DFT results

Formula, Symmetry, Theory, Result
LaZnSbO, "P4/nmm, #129", DFT-PBE, mean atomic volume 22 Å^3/atom
CaAl2, "I4/mmm, #139", DFT-PBE, density of states N(E) averaged over approximately EF ± 0.2 eV 0.456 states/eV per atom